Calculated properties

According to r2SCAN meta-GGA, Cd3HgZn2S6 [P3m1] has a formation energy of -0.8 eV per atom.
At the DFT-LDA level, CsMg4Sb3 [P4/mmm] shows a formation energy of -0.5 eV per atom.
According to SevenNet-0 (machine-learned potential), CuAu-type InMg has a formation energy of -0.1 eV per atom.
At the MS-B86bl level, MgLaCu₂ [P6₃/mmc] shows a formation energy of -0.2 eV per atom.
At the DFT-LDA level, LuCoH₆ [R3̄m] shows a formation energy of -0.5 eV per atom.
According to PET-MAD-S 1.6 (machine-learned potential), KAgSiF₆ [P312] has a formation energy of -2.9 eV per atom.
At the optB88-vdW level, Ta₂NbSb [P4₂/mmc] (remark: doubtful: it includes the strain energy of another functional's geometry) shows a formation energy of 0.0 eV per atom.
At the OFR2 level, Ti₆Nb₃NiPd₂ [Cmmm] shows a formation energy of -0.3 eV per atom.
At the DFT (PBEsol) level, CaPtWO₆ [P312] shows a formation energy of -1.9 eV per atom.
According to MACE-MPA-0 (machine-learned potential), NaCdBi [F4̄3m] has a formation energy of -0.2 eV per atom.
According to TM, BeCd₃STe₃ [R3m] has a formation energy of -0.3 eV per atom.
According to vdW-DF3-opt1, Ba4ZnCd [Cmmm] has a formation energy of -0.2 eV per atom.
According to SCAN, Ni₆SnAs [P4/mmm] (remark: doubtful: it includes the strain energy of another functional's geometry) has a formation energy of -0.2 eV per atom.
At the DFT-LDA level, WRu₂Ag [Cmcm] (remark: doubtful: it includes the strain energy of another functional's geometry) shows a formation energy of 0.3 eV per atom.
According to SevenNet-l3i5 (machine-learned potential), Ta₂WIr [Fm3̄m] has a formation energy of -0.3 eV per atom.
According to r2SCAN meta-GGA, Y₆In₂GaP₃ [C2/m] has a formation energy of -1.2 eV per atom.
At the MS0 level, ordered Ta₀.₅Nb₀.₅Pt₄ [P4/m] shows a formation energy of -0.6 eV per atom.
At the r2SCAN meta-GGA level, Na₂In₂SiGe₃O₁₂ [P1] shows a formation energy of -2.1 eV per atom.
According to PET-MAD-S 1.6 (machine-learned potential), Sr2AuAs [R3m] has a formation energy of -1.0 eV per atom.
According to WC, LaAuZn2 [R3m] (remark: doubtful: it includes the strain energy of another functional's geometry) has a formation energy of -0.4 eV per atom.
According to SevenNet-0 (machine-learned potential), AlPbP [R3m] has a formation energy of -0.3 eV per atom.
At the vdW-DF3-opt1 level, BaSrGe4P4 [P2/m] shows a formation energy of -0.5 eV per atom.
At the r2SCAN meta-GGA level, MoNb₄CN₄ [P3m1] shows a formation energy of -1.0 eV per atom.
According to DFT (PBEsol), B₅N₃P₂ [Imm2] has a formation energy of -0.6 eV per atom.